DFT results

With rev-vdW-DF2, we obtain for RuCl₂(CO)₃ on the (0001) surface of ruthenium precovered with 11.8 silicon atoms per nm² (periodic surface cell of 1.02 square nanometres) (remark: the surface itself rearranges; an adsorbed state may be short-lived; it may split as it lands; the layer has a lower arrangement that the search missed) a shortest adsorbate-to-substrate Ru–Si bond distance of 2.50 Å, a shortest adsorbate-to-substrate C–Si bond distance of 2.05 Å, a shortest adsorbate-to-substrate Cl–Si bond distance of 2.14 Å, a d_max(Ru-C) within the adsorbate of 2.00 Å, a d_max(C-O) within the adsorbate of 1.19 Å and a d_max(Ru-Cl) within the adsorbate of 2.75 Å.